Simulation summary

Crystal & Symmetry & Case & Method & Cell volume per atom [A^3/atom] \\
\hline
AlVN$_2$H & P-6m2, #187 & (0001)-plane biaxial strain: -1% & PET-OMat-S (machine-learned potential) & 9 \\